Calculated properties

formula  symmetry  case  functional  remark  result
R-Nb2O5  -  O self-interstitial (O_i)  DD-RSH-CAM  further charges may be stable  E(4+/3+) - E_VBM 0.51 eV; E_CBM - E(4+/3+) 4.52 eV; E(3+/0) - E_VBM 1.91 eV; E_CBM - E(3+/0) 3.12 eV; E(0/2-) - E_VBM 3.08 eV; E_CBM - E(0/2-) 1.95 eV
SiAs4Se8  F-43m  interstitial H  HSE06  -  E(+/0) - E_VBM 1.03 eV; E_CBM - E(+/0) 0.00 eV
hexagonal GeO2  -  B atom occupying a Ge lattice site (BGe)  PBE0  -  E(0/-) - E_VBM 2.41 eV
Al3AgAs2Te2  P-4m2  N atom occupying a Te lattice site (NTe)  r2SCAN+rVV10 with HSE06 band edges  -  E(0/-) - E_VBM 0.09 eV; E_CBM - E(0/-) 1.44 eV
Al2Y4O9  P21/c  vacancy on the Y sublattice (VY), Wyckoff position 4e at (0.34, 0.13, 0.94)  r2SCAN with HSE06 band edges  further charges may be stable  E(2+/+) - E_VBM 1.11 eV; E_CBM - E(2+/+) 4.93 eV; E(2-/3-) - E_VBM 2.16 eV; E_CBM - E(2-/3-) 3.87 eV
Bi4O4Se3  Amm2  O vacancy, site 2a at 0 0 0.58  r2SCAN with HSE06 band edges  further charges may be stable; By its imaginary polar vibration the perfect crystal would distort at 0 K, and these numbers are for the undistorted form  E(2+/0) - E_VBM 0.49 eV; E_CBM - E(2+/0) 0.74 eV; E(0/2-) - E_VBM 0.78 eV; E_CBM - E(0/2-) 0.45 eV
spinel Sn3N4  -  vacancy on the Sn sublattice (VSn), 16d site (0.5, 0.5, 0.5)  HSE06  -  E(4+/3+) - E_VBM 0.54 eV; E_CBM - E(4+/3+) 1.09 eV; E(3+/2+) - E_VBM 0.59 eV; E_CBM - E(3+/2+) 1.05 eV; E(2+/+) - E_VBM 1.55 eV; E_CBM - E(2+/+) 0.09 eV
TmCsS2  R-3m  vacancy on the S sublattice (VS)  DD-RSH-CAM  further charges may be stable; 4f levels left out  E(2+/+) - E_VBM 2.45 eV; E_CBM - E(2+/+) 1.23 eV; E(+/0) - E_VBM 3.37 eV; E_CBM - E(+/0) 0.31 eV
IrS2  Pnma  Ir vacancy, site 4c at 0.3 0.25 0.06  HSE06  further charges may be stable  E(-/2-) - E_VBM 0.95 eV; E_CBM - E(-/2-) 0.18 eV
Sc2CaS4  Pnma  Sc on the Ca site (ScCa)  r2SCAN with HSE06 band edges  -  E(+/0) - E_VBM 1.94 eV; E_CBM - E(+/0) 0.33 eV
BeAg2SiSe4  I-4  vacancy on the Si sublattice (VSi)  r2SCAN with HSE06 band edges  -  E(2+/+) - E_VBM 0.53 eV; E_CBM - E(2+/+) 1.91 eV; E(+/0) - E_VBM 0.71 eV; E_CBM - E(+/0) 1.73 eV; E(0/-) - E_VBM 1.14 eV; E_CBM - E(0/-) 1.30 eV
ZrOTe  P4/nmm  F atom occupying a Te lattice site (FTe)  HSE06  further charges may be stable  E(+/0) - E_VBM 1.25 eV; E_CBM - E(+/0) 0.04 eV
CuYSe2  C2/m  vacancy on the Cu sublattice (VCu)  r2SCAN with HSE06 band edges  -  E(0/-) - E_VBM 0.04 eV; E_CBM - E(0/-) 1.93 eV
CaMg3SiN4  I41/a  N vacancy, site 16f at 0.1 0.42 0.45  HSE06  further charges may be stable  E(0/-) - E_VBM 3.63 eV; E_CBM - E(0/-) 0.07 eV
SnGa4S7  Pc  vacancy on the S sublattice (VS), 2a site at (0.36, 0.42, 0.69)  HSE06  further charges may be stable  E(2+/0) - E_VBM 0.90 eV; E_CBM - E(2+/0) 2.34 eV; E(0/2-) - E_VBM 2.57 eV; E_CBM - E(0/2-) 0.68 eV
α-Al2O3  R-3c  Ge–N complex (GeAl–NO)  r2SCAN  Ge_Al–N_O(+4) may not be converged  E(4+/2+) - E_VBM -0.40 eV